DFT results

We ran HSE06 on a zirconium-on-hafnium substitution neighboring a magnesium-on-hafnium substitution in monoclinic HfO₂ (charge -1, spin 1/2, about C1 symmetry, nucleus: O with 1 Zr at 1.97 Å, 1 Mg at 2.02 Å and 1 Hf at 2.07 Å, 2.77 Å from the atom with the most spin) (remark: this charge is never the stable one) and found that its p-projected spin magnetization within the atom's PAW sphere is 0.018 electrons.